First-principles data

At the r2SCAN meta-GGA level, a (110)-oriented Ba1 F4 La2 S2 surface (I4/mmm) (remark: may be polar) shows a surface energy of 1.4 J/m².
According to r2SCAN meta-GGA, a (01-13)-oriented La3 Sb5 Sc3 Te1 surface (P3m1) has a surface energy of 0.7 J/m².
According to r2SCAN meta-GGA, a (11-26)-oriented Bi3 O3 S1 surface (R-3) has a surface energy of 0.3 J/m².
At the r2SCAN+U+rVV10 level, a (0001)-oriented Cl6 Mn1 Ni2 surface (P-3m1) shows a surface energy of 0.1 J/m².